With HSE06 on r²SCAN+rVV10 geometries, we obtain for the non-polar Pbcn phase of HfO2 (clamped to the polar phase's (001) plane at -3% biaxial strain, in its own lowest orientation) (remark: not checked against measurements) a HOMO offset relative to the polar Pca2_1 film, with levels aligned at the anions of -0.49 eV and a conduction band minimum relative to that of the polar Pca21 film (aligned at the anions) of 0.06 eV. Calculations on cleavage of the InCl–Br bond in gas-phase InClBr with r²SCAN-D4//ωB97X-D3(BJ) (remark: not checked against measurements) yield a bond dissociation energy at 0 K of 1.61 eV. Calculations on a surface Al atom (bonded to 6 O; 1.7 Å below the surface's top heavy atom; one of 10 alike) of clean α-Al2O3(1-102) surface with r²SCAN on r²SCAN+rVV10 geometries yield a ground-state Bader charge of Al of 2.51 e and an Al Bader charge (core-hole state, incl. hole charge) of 2.94 e. Calculations on Zn substituting for one Mo atom at a depth of 3.1 Å in Si-terminated tetragonal MoSi2(112) with rev-vdW-DF2 yield a signed vertical distance of Zn above the clean slab's top atoms of -3.21 Å, a Zn offset from the lattice site of 0.15 Å, a nearest-neighbor Zn–Si distance of 2.55 Å, a nearest-neighbor Zn–Mo distance of 3.09 Å, a Bader effective charge of Zn of 0.13 e and a maximum host-atom displacement of 0.28 Å. Calculations on the ligand transfer O* + SO2Cl2 → O-SO2Cl* + Cl*, which hands Cl to a top Sn atom (originally bonded to 5 O) on adsorbate-free rutile-type SnO2(110) (1.29 nm² cell) with transition-state theory on ωB97M-V//r²SCAN+rVV10 (remark: not checked against measurements; a higher saddle may lie on the way; sensitive to the slab's thickness; the barrier may be largely the molecule's release from another site) yield a lg(r/s⁻¹) per free surface site at 350 °C, starting from the gas at a pressure of 1 Torr of -1.4, a log10 k (k in s⁻¹) at 150 °C, starting from the adsorbed state of -6.6, a log10 k (k in s⁻¹) at 250 °C, starting from the adsorbed state of -2.9 and a log10 k (k in s⁻¹) at 350 °C, starting from the adsorbed state of -0.4. With HSE06 (partly with r²SCAN force constants) + T-matrix and Boltzmann transport, we obtain for Sb replacing Si (SbSi) in beta-Si3N4 (charge -1, Sb relaxed off the site, like an interstitial beside a vacancy, no free-carrier scattering, averaged over directions) (remark: the same calculation in r2SCAN missed its lab check on dopants that give free carriers; the defect's scattering is probably a little low; rough, as it's largely extrapolated to long waves; this method makes the pure crystal's conductivity far too high) a lattice thermal conductivity κ_L (300 K, 1e21 defects/cm³) of 21.1 W/m·K. With binary-encounter-Bethe (BEB) theory on Hartree-Fock orbitals with an ωB97M-V threshold, we obtain for gaseous CFClBrI (name: bromochlorofluoroiodomethane) (remark: not checked against measurements) a total electron ionization cross section at 70 eV of 13.8 Å², a total electron ionization cross section at 100 eV of 13.2 Å², a total electron ionization cross section at 200 eV of 10.3 Å², a total electron ionization cross section at 500 eV of 5.96 Å² and a total electron ionization cross section at 1000 eV of 3.59 Å². With scalar-relativistic PBE0, we obtain for an isolated neutral P–Ge atom pair (lowest electronic state found, head-on collision, by centre-of-mass energy) (remark: not checked against measurements) a classical turning point at 1000 eV of 0.4913 Å and a classical turning point at 3000 eV of 0.3252 Å. With rev-vdW-DF2, we obtain for SiClF3* → SiF3* + Cl* on Co/Si-terminated CoSi(100) (remark: this method missed its lab check; DFT didn't follow the whole path) an E_TS − E_IS, with the adsorbed reactant as initial state of 0.41 eV and a transition-state energy referenced to the vapour-phase reactant of -0.01 eV. Calculations on planar-constrained hexagonal h-Al0.67Sc0.33N with 2.08% of the cations replaced by Lu (stress-free, one quasi-random Al31Sc16LuN48 cell) with r²SCAN (remark: not checked against measurements) yield an a-axis lattice parameter of 3.448 Å and a unit-cell edge c of 4.298 Å. Calculations on SrNbO3 (space group Pnma) (r2SCAN structure, axes a < c < b) with HSE06 + Boltzmann transport with a constant mean free path (remark: not checked against measurements) yield a transverse orbital magnetoresistance Δρ/ρ at Bλ = 100 T nm (averaged over three axes) of 0.46 %, a transverse orbital magnetoresistance Δρ/ρ at Bλ = 1000 T nm (averaged over three axes) of 12 %, a longitudinal orbital magnetoresistance Δρ/ρ at Bℓ = 100 T nm, averaged over three axes of 0.21 % and a longitudinal orbital magnetoresistance Δρ/ρ at Bℓ = 1000 T nm, averaged over three axes of 6.6 %. With PBE0-D3(BJ)/SMD//B3LYP-D4, we obtain for the aqueous cleavage of the Si-H bond of SiHF2-H by water (3 further explicit waters, in pure water, associative path) (remark: this method missed its lab check; a structure keeps a stray imaginary mode) a ΔG(INT) vs. separated reactants (adduct, 25 °C) of 18.3 kJ/mol.